Calculations on an N atom (in CH5AlN; bonded to 2 H and Al; accepting 2 H bonds from N, donating an H bond to N) of the adsorbed product of the step N-AlMe2* + NH3 → N-AlMe(NH2)* + CH4 (earlier: AlMe3 monomer binds at N-H and loses Me as CH4) on AlN(10-10), with one NH2 on each top Al and one H on each top N (coverage 1.08 per nm²) with r²SCAN on r²SCAN+rVV10 geometries (remark: the product may have lower forms) yield a N Bader charge (ground state) of -1.61 e, a N Bader charge (core-hole state, incl. hole charge) of -1.39 e and an adsorbate Bader electron gain in the core-hole state (overstates charge transfer) of 0.19.
Calculations on a Sc-on-Si substitution (Sc_Si) in β-silicon nitride (net charge -1 e) with r2SCAN yield a N Bader charge averaged over 4 atoms located 2.0 Å from the center of the defect of -2.19 e, a Bader charge of one N atom 2.9 Å from the defect center of -2.32 e, a Si Bader charge averaged over 3 atoms located 3.0 Å from the center of the defect of 3.09 e, a Si Bader charge averaged over 3 atoms located 3.1 Å from the center of the defect of 3.09 e, a Si Bader charge averaged over 2 atoms located 3.2 Å from the center of the defect of 3.09 e and a Bader charge of one N atom 3.2 Å from the defect center of -2.31 e.
With r²SCAN on r²SCAN+rVV10 geometries, we obtain for an N atom (in C2H6HfN; bonded to 2 C and Hf) of the adsorbed product of the step O-H* + (O)2Hf(NMe2)2* → (O)3Hf(NMe2)* + HNMe2 (earlier: Hf(NMe2)4 binds at O-H and loses NMe2 as HNMe2, then the grafted group loses NMe2 as HNMe2 to another O-H) on hydroxylated monoclinic HfO2(-111), with 2.3 terminal OH and 2.3 bridging OH per nm² (coverage 0.76 per nm²) (remark: the product may have lower forms) a N Bader charge (ground state) of -1.33 e, a N Bader charge (core-hole state, incl. hole charge) of -1.20 e and an adsorbate Bader electron gain in the core-hole state (overstates charge transfer) of 0.24.
Calculations on an N atom (in H3N2; bonded to 2 H and N, and to Mo of the surface) of the adsorbed product of the step N2H4 → NHNH2* + H* (N2H4 dissociates at a bond to H) on bare (110)-oriented molybdenum surface (surface coverage 0.89 nm⁻²) with r²SCAN on r²SCAN+rVV10 geometries (remark: the product may have lower forms) yield a N Bader charge (ground state) of -0.85 e, a N Bader charge (core-hole state, incl. hole charge) of -1.04 e and an adsorbate Bader electron gain in the core-hole state (overstates charge transfer) of 0.59.
With r2SCAN, we obtain for F on N's site next to Ge on Ga's site in wurtzite GaN (P63mc) (charge +1) a N Bader charge averaged over 4 atoms located 3.2 Å from the center of the defect of -1.60 e, a N Bader charge averaged over 2 atoms located 3.5 Å from the center of the defect of -1.61 e, a N Bader charge averaged over 2 atoms located 3.7 Å from the center of the defect of -1.59 e and a Ga Bader charge averaged over 3 atoms located 4.2 Å from the center of the defect of 1.63 e.
With r²SCAN on r²SCAN+rVV10 geometries, we obtain for an N atom (bonded to 3 C, and to Ti of the surface) of intact adsorbed NMe3 on pristine TiN (100) facet (surface coverage 0.86 nm⁻²) a N Bader charge (ground state) of -1.12 e.
Calculations on an N atom (bonded to N; one of 2 alike) of gaseous nitrogen (N2) (free molecule) with r²SCAN on r²SCAN+rVV10 geometries yield a N Bader charge (ground state) of 0.00 e and a N Bader charge (core-hole state, incl. hole charge) of -0.38 e.
With r²SCAN on r²SCAN+rVV10 geometries, we obtain for an N atom (in C10H31N5Ta, which has no bond to the surface; bonded to 2 C and Ta; N-C 1.44 to 1.45 Å, N-Ta 2.02 Å) of reacted Ta(NMe2)5 (turned into C10H31N5Ta (with H from the slab, with no bond to the surface)) on Ru(0001) fully covered with fcc-site H (surface coverage 0.99 nm⁻²) (remark: other products may be lower; the hole is probably overscreened in this small cell; a charge-transfer final state, so the main line may lie higher) a N Bader charge (core-hole state, incl. hole charge) of -1.18 e and an adsorbate Bader electron gain in the core-hole state (overstates charge transfer) of 0.82.
With r2SCAN, we obtain for N trapped at a vacancy of Ru in Ru2Al3 (I4/mmm) (N next to 5 Al) a Bader charge on N of -2.56 e and a volume of the N atom's Bader basin of 14.9 Å³.
Calculations on an N atom (bonded to 2 C and Sn; one of 2 alike) of intact adsorbed Sn(NMe2)4 on bare (111)-oriented iridium surface (surface coverage 0.98 nm⁻²) with r²SCAN on r²SCAN+rVV10 geometries (remark: partly dissociated, with a bond stretched by over 18%; at best metastable, as a reacted form is lower) yield a N Bader charge (ground state) of -1.25 e, a N Bader charge (core-hole state, incl. hole charge) of -1.18 e and an adsorbate Bader electron gain in the core-hole state (overstates charge transfer) of 0.69.
Calculations on an N atom (in a molecule with no bond to the surface; bonded to 2 C; accepting an H bond from O) of intact adsorbed 1,2,4-triazole on amorphous SiO2 with 4.1 OH per nm² (coverage 0.69 per nm²) with r²SCAN on r²SCAN+rVV10 geometries (remark: one small patch, and a learned potential made the glass; the surface is metastable, as it has a lower form) yield a N Bader charge (ground state) of -1.29 e, a N Bader charge (core-hole state, incl. hole charge) of -1.15 e and an adsorbate Bader electron gain in the core-hole state (overstates charge transfer) of 0.11.
Calculations on an N atom (in C6H18HfN3; bonded to 2 C and Hf; one of 3 alike) of the adsorbed product of the step Ge-H* + Hf(NMe2)4 → Ge-Hf(NMe2)3* + HNMe2 on Ge(100)-(2×1), with one H on each dimer atom (coverage 0.78 per nm²) with r²SCAN on r²SCAN+rVV10 geometries (remark: the product may have lower forms) yield a N Bader charge (ground state) of -1.29 e, a N Bader charge (core-hole state, incl. hole charge) of -1.20 e and an adsorbate Bader electron gain in the core-hole state (overstates charge transfer) of 0.21.